DFT (PBEsol) run on anatase TiO2:Ba,H (1 Ba replacing Ti, 2 interstitial H, 16-formula-unit cell), lowest arrangement found, stress-free, space group C2, the ideal anatase cell's axes a ≤ b, single domain at 0 K and fixed strain (remark: the same calculation in r2SCAN+rVV10 missed its lab check) finished: lowest principal static permittivity = 29.9, middle principal static permittivity = 43.9, highest principal static permittivity = 45.9
r²SCAN+rVV10 with PBEsol's Born charges and ε∞ run on Ba-alloyed SrTiO3 perovskite with 1 Ba on the Sr sublattice per 4 formula units, (001) film at +2% biaxial strain, space group Pmm2, pseudocubic axes a ≤ b, single domain at 0 K and fixed strain (remark: this method missed its lab check; functionals give different space groups; for one orientation of the dopants; the cell is polar, so this may be a frozen ferroelectric's response; omits the quantum motion that keeps real SrTiO3 non-polar) finished: lowest principal static permittivity = 34.6, middle principal static permittivity = 69.8, highest principal static permittivity = 99.7
DFT-LDA run on anatase TiO2 with 4 Zr for Ti in 8 formula units, one quasi-random cell, stress-free, space group P21, the ideal anatase cell's axes a ≤ b, single domain at 0 K and fixed strain (remark: the same calculation in r2SCAN+rVV10 missed its lab check; functionals disagree on how polar it is) finished: lowest principal static permittivity = 17.7, middle principal static permittivity = 89.6, highest principal static permittivity = 96.8
DFT (PBEsol) run on Y-doped rutile TiO2 with 2 Y replacing Ti and 1 O vacancy per 8 formula units, lowest arrangement found, (110) film clamped to the lattice of SnO2, space group Imm2, the ideal rutile cell's axes a ≤ b, single domain at 0 K and fixed strain (remark: the same calculation in r2SCAN+rVV10 missed its lab check; for one orientation of the dopants; undoped rutile TiO2 comes out much too soft) finished: lowest principal static permittivity = 14.3, middle principal static permittivity = 65.4, highest principal static permittivity = 78.0